{"formula": "CaAuGaO4", "sg": "P21/c", "xc": "r²SCAN", "mass density [g/cm^3]": 7.07, "E_hull (compound itself excluded from the hull) [meV/atom]": 85, "cohesive energy (E_coh) [eV/atom]": 4.58}
{"formula": "Rb₃S₂F", "sg": "No. 123", "xc": "r2SCAN+rVV10", "enthalpy of formation [eV/atom]": -1.7}
{"formula": "La₂MgNiO₅", "sg": "No. 62", "xc": "r2SCAN+U", "calculated E_g [eV]": 3.1}
{"formula": "YPdRuO₅", "sg": "No. 62", "xc": "r²SCAN", "calculated E_g [eV]": 0.4}
{"formula": "Mg₂MnRuN₄", "sg": "No. 8", "xc": "r²SCAN", "magnetization M [μ_B/atom]": 0.1}
{"formula": "YInW2N6", "sg": "P21/c", "xc": "r²SCAN", "magnetization M [μ_B/atom]": 0.0}
{"formula": "Mg₂SiO₄ (dimagnesium silicate)", "sg": "No. 122", "xc": "r²SCAN", "mass density [g/cm^3]": 3.02, "E_hull (compound itself excluded from the hull) [meV/atom]": 59, "cohesive energy (E_coh) [eV/atom]": 5.80, "expt.": "Mg2SiO4 (olivine, Pnma): density 3.217 g/cm³"}
{"formula": "ZrNbMn₄", "sg": "No. 160", "xc": "r2SCAN+rVV10", "cell volume per atom [A^3/atom]": 15}
{"formula": "SrInRhO₄", "sg": "No. 26", "xc": "r²SCAN", "cell volume per atom [A^3/atom]": 12}
{"formula": "ZnNi₂GeO₅", "sg": "No. 166", "xc": "r2SCAN+U", "cell volume per atom [A^3/atom]": 10}
{"formula": "Cr₄GaC₂As", "sg": "No. 194", "xc": "r²SCAN", "magnetization M [μ_B/atom]": 0.0}
{"formula": "Ni₃Rh₅", "sg": "No. 187", "xc": "r²SCAN", "shear modulus G [GPa]": 99, "Young's modulus [GPa]": 262}